{"compound": "α-cristobalite SiO2(101) surface with 4.9 single silanol groups per nm²", "system": "Br atom (in Br3Hf; bonded to Hf; accepting an H bond from O; one of 3 alike) of the adsorbed product of the step O-H* + HfBr4 → O-HfBr3* + HBr, surface coverage 0.61 nm⁻²", "method": "r²SCAN ΔSCF on r²SCAN+rVV10 geometries", "remark": "its lab check passed, but had no case like this; the product may have lower forms", "core-level Br 3d5/2 binding energy (from the vacuum level of the adsorbate-free surface, calibrated to one measured line) [eV]": 75.01}
{"compound": "silicon-doped HfO2 in the polar Pca2_1 phase, Si on 6.25% of cation sites", "system": "(001) film with ε_xx = ε_yy = -2% in the film plane, one Hf30Si2O64 SQS supercell, homogeneous reversal, former spacer layers carrying the polarization afterwards and former polar layers acting as spacers", "method": "r2SCAN meta-GGA", "remark": "not checked against measurements", "switching barrier [meV per formula unit]": 56.5, "energy of the reversed state relative to the start, with the dopants left in place [meV per formula unit]": 0.0, "spontaneous polarization (half the charge switched along c) [μC/cm²]": 47.5}
{"compound": "pair of neutral Na and Sc atoms in vacuum", "system": "lowest-energy state found, with respect to the isolated atoms", "method": "scalar-relativistic ωB97M-V", "remark": "not checked against measurements", "interaction energy (1.5 Å apart) [eV]": 9.351, "interaction energy (1.6 Å apart) [eV]": 6.564, "interaction energy (1.8 Å apart) [eV]": 3.457, "interaction energy (2 Å apart) [eV]": 1.948, "interaction energy (2.2 Å apart) [eV]": 1.126, "interaction energy (2.4 Å apart) [eV]": 0.657}
{"compound": "amorphous indium gallium zinc oxide with an atomic ratio of In:Ga:Zn = 5:1:6", "system": "O atom (bonded to 2 In and 1 Zn at 1.94 to 2.20 Å), quenched structure 1, no defects", "method": "r²SCAN with semicore states", "remark": "such values missed their lab check; a learned potential made the glass; the sign means little, as η is near 1", "quadrupole coupling C_Q of ¹⁷O [MHz]": 3.43}
{"compound": "bulk InAs (F-43m) in which 3.12% of the arsenic sites are occupied by bismuth (impurity density 5.6×10²⁰ cm⁻³)", "system": "neutral dopants in a periodic supercell, lattice constants fixed at the undoped r2SCAN+rVV10 values, without SOC", "method": "r2SCAN meta-GGA", "remark": "not checked against measurements", "band velocity relative to the undoped band's (corrected for the array's band folding, conduction band, at the level that one electron per dopant would reach)": 1.01, "spectral weight kept by the unfolded band (conduction band, at the level that one electron per dopant would reach) [%]": 96, "share of the band on Bi (conduction band, at the level that one electron per dopant would reach) [%]": 1.1, "share of the band on the replaced atom before doping (conduction band, at the level that one electron per dopant would reach) [%]": 1.1}
{"compound": "Si vacancy with added 2 H near the interface of SiO2 on 4H-SiC(11-20)", "system": "2.3 Å into the 4H-SiC from interface 1", "method": "r2SCAN meta-GGA", "remark": "one site in one model; a broken-symmetry spin state; the same calculation in HSE06 missed its lab check", "transition level above valence band of 4H-SiC (0/-1) [eV]": 1.17}
{"compound": "gas-phase electron–TaCl4(NC4H8) collision process yielding the TaCl3(NC4H8)⁺ fragment ion, a neutral Cl atom and 2 free electrons", "system": "ligand: pyrrolidino", "method": "PBE0-D3(BJ)//ωB97X-D3(BJ)", "remark": "not checked against measurements", "thermochemical threshold energy at 0 K [eV]": 10.11}
{"compound": "MoCl5 adsorbate on the mixed molybdenum/nitrogen termination of beta-Mo2N(001)", "method": "r²SCAN+rVV10//rev-vdW-DF2", "remark": "the same calculation in rev-vdW-DF2 missed its lab check on binding energies; may include the slab's own magnetism", "harmonic free energy of adsorption at 10 Pa (200 °C) [eV]": -5.99, "harmonic free energy of adsorption at 10 Pa (300 °C) [eV]": -5.69, "harmonic free energy of adsorption at 10 Pa (400 °C) [eV]": -5.38}
{"compound": "Σ41 (443)[1-10] symmetric tilt grain boundary in bcc Ta", "method": "r2SCAN meta-GGA", "remark": "this method missed its lab check", "grain boundary energy [J/m²]": 1.416, "excess volume per area [Å]": 0.11}
{"compound": "pristine RuAl(110)", "system": "I atom (in ISi; bonded to Si) of reacted SiI4 (split into ISi (on Ru) and 3 × I (on Ru)), surface coverage 1.00 nm⁻²", "method": "RPBE ΔSCF on r²SCAN+rVV10 geometries", "remark": "not checked against measurements; other products may be lower; a charge-transfer final state, so the main line may lie higher", "core-level I 3d5/2 binding-energy shift (relative to I bonded to Si in gaseous SiI4, after adding the adsorbate-free surface's work function) [eV]": -2.18}
{"compound": "AuAl", "space_group": "P21/m", "system": "0.2 at.% excess Al, cell with β = 92°", "method": "RPBE + transition-state theory with r²SCAN vibrations", "remark": "the same calculation in r2SCAN missed its lab check on diffusion in compounds; a lower path may exist", "Arrhenius activation energy at 300 °C of the net-transport (not tracer) diffusivity of Al (along b) [eV]": 1.01, "log10 of the net-transport (not tracer) diffusivity of Al in cm²/s at 100 °C (along b)": -17.2, "log10 of the net-transport (not tracer) diffusivity of Al in cm²/s at 300 °C (along b)": -13.6, "log10 of the net-transport (not tracer) diffusivity of Al in cm²/s at 400 °C (along b)": -11.9}
{"compound": "substitutional S at the Mo site 3.1 Å below the Si-terminated (112) surface of tetragonal MoSi2", "system": "S moves off-site on relaxation", "method": "BEEF-vdW on rescaled rev-vdW-DF2 geometries", "remark": "the same calculation in rev-vdW-DF2 missed its lab check on pure metals", "substitution energy (S taken from gaseous H2S minus H2, Mo returned to solid Mo) [eV]": 4.15, "segregation energy (from the like site 5.0 Å deep, negative if this site is favored) [eV]": -0.80}
{"compound": "rutile TiO2 codoped with 1 Be_Ti and 1 W_Ti per 8 f.u.", "system": "lowest-energy config. found, stress = 0, SG P1, ideal rutile axes, a ≤ b", "method": "DFT (PBEsol)", "remark": "the same calculation in PBEsol on the r2SCAN+rVV10 structure missed its lab check; the rutile cell is partly reconstructed", "optical permittivity along a": 6.35, "optical permittivity along b": 6.38, "optical permittivity along c": 6.78}
{"compound": "HfO2 (hafnium dioxide)", "space_group": "Pca21, No. 29", "system": "Hf vacancy defect, charge -3, spin 1/2, about C1 symmetry, nucleus: Hf with 7 O at 2.00 to 2.31 Å, 4.15 Å from the atom with the most spin", "method": "r²SCAN on HSE06 geometries", "remark": "this charge is never the stable one; the electron may be partly the host's own; the isotropic part lacks core polarization", "isotropic ¹⁷⁷Hf hyperfine coupling a [MHz]": 17.8, "axial ¹⁷⁷Hf hyperfine coupling b (A∥ = a + 2b) [MHz]": 3.40}
{"compound": "neodymium-doped HfO2, antipolar orthorhombic phase (Pbca), 12.5% of cation sites doped, 3.12% of oxygen sites vacant as compensation", "system": "relaxed lattice parameters and positions (zero stress), one Hf28Nd4O62 SQS, no configurational averaging", "method": "r²SCAN+rVV10", "effective coordination number of Nd": 7.0, "mean bond length of Nd [Å]": 2.375, "effective coordination number of Hf": 6.5, "mean bond length of Hf [Å]": 2.125, "effective coordination number of O": 3.3, "mean bond length of O [Å]": 2.139}
{"compound": "bare NiSi(010), in the setting Pnma, whose b is the shortest axis", "system": "O atom (bonded to C, and to Si of the surface; O-C 1.26 Å, O-surface Si 1.81 Å) of intact adsorbed Mo(CO)6, coverage 0.89 per nm²", "method": "r²SCAN ΔSCF on r²SCAN+rVV10 geometries", "remark": "its lab check passed, but had no case like this; the thin slab distorts; the surface is metastable, as it has a lower form; at best metastable, as a reacted form is lower; a bond of the surface opens", "core-level O 1s binding energy (from the Fermi level, calibrated to one measured line) [eV]": 532.48}